Calculated properties

| Compound | Space group | Case | Functional | Result |
|---|---|---|---|---|
| aluminum orthovanadate (AlVO₄) | P1̄ | - | r2SCAN+U | ΔG_OH* 3.09 eV; η_OER 1.86 V; Gibbs free energy change for converting adsorbed OH to adsorbed O 1.93 eV; absolute deviation of ΔG_O − ΔG_OH from 1.6 eV 0.33 eV |
| Gd1 Mn3 O12 V4 | Im3̄ | - | r2SCAN+U | ΔG_OH* -1.50 eV |
| GeVO4 | I41md | - | r2SCAN+U | ΔG_OH* 0.39 eV; η_OER 1.51 V; Gibbs free energy change for converting adsorbed OH to adsorbed O 0.71 eV |
| Fe1 O6 V2 | C2/c | - | r2SCAN+U | ΔG_OH* 0.84 eV; η_OER 1.09 V; Gibbs free energy change for converting adsorbed OH to adsorbed O 2.32 eV; absolute deviation of ΔG_O − ΔG_OH from 1.6 eV 0.72 eV |
| iron(II) orthogermanate (Fe₂GeO₄) | Fd3̄m | - | r2SCAN+U | ΔG_OH* 0.37 eV; η_OER 0.59 V; Gibbs free energy change for converting adsorbed OH to adsorbed O 1.82 eV; absolute deviation of ΔG_O − ΔG_OH from 1.6 eV 0.22 eV |
| Fe2 O5 P1 | C2/c | - | r2SCAN+U | ΔG_OH* 0.07 eV; η_OER 1.24 V; Gibbs free energy change for converting adsorbed OH to adsorbed O 2.47 eV |
| Dy2FeSbO7 | Imma | - | r2SCAN+U | ΔG_OH* 1.99 eV; η_OER 0.93 V; Gibbs free energy change for converting adsorbed OH to adsorbed O 2.16 eV |
| ferrous oxide (FeO) | C2/c | u: Fe 1.5 | r2SCAN+U with 1.5 eV on Fe | ΔG_OH* 0.34 eV |
| K1 Na1 O5 Sm1 Ta1 | P4/nmm | - | r²SCAN | ΔG_OH* 1.10 eV; η_OER 1.25 V; Gibbs free energy change for converting adsorbed OH to adsorbed O 2.48 eV; absolute deviation of ΔG_O − ΔG_OH from 1.6 eV 0.88 eV |
| alpha-gadolinium molybdate | - | - | r2SCAN+U | ΔG_OH* 2.35 eV; Gibbs free energy change for converting adsorbed OH to adsorbed O 2.46 eV |
| K3V3O8 | P-3m1 | - | r2SCAN+U | ΔG_OH* 0.00 eV; η_OER 1.80 V; Gibbs free energy change for converting adsorbed OH to adsorbed O 0.31 eV; absolute deviation of ΔG_O − ΔG_OH from 1.6 eV 1.29 eV |
| RbNaSmNbO5 | P4/nmm | - | r²SCAN | ΔG_OH* 1.06 eV; η_OER 1.26 V; Gibbs free energy change for converting adsorbed OH to adsorbed O 2.49 eV; absolute deviation of ΔG_O − ΔG_OH from 1.6 eV 0.89 eV |
| MgMo2O4 | Fd-3m | - | r2SCAN+U | ΔG_OH* -1.56 eV; η_OER 2.21 V; Gibbs free energy change for converting adsorbed OH to adsorbed O 0.05 eV |
| Co1 Ge2 Mg1 O6 | C2/c | - | r2SCAN+U | ΔG_OH* 0.58 eV; η_OER 0.88 V; Gibbs free energy change for converting adsorbed OH to adsorbed O 2.11 eV; absolute deviation of ΔG_O − ΔG_OH from 1.6 eV 0.51 eV |
| Mn5O8 | C2/m | - | r2SCAN+U | ΔG_OH* 1.25 eV; η_OER 0.93 V; Gibbs free energy change for converting adsorbed OH to adsorbed O 2.16 eV |
| Ca1 O9 V4 | P4/n | - | r2SCAN+U | ΔG_OH* -0.30 eV; η_OER 1.45 V; Gibbs free energy change for converting adsorbed OH to adsorbed O 0.77 eV |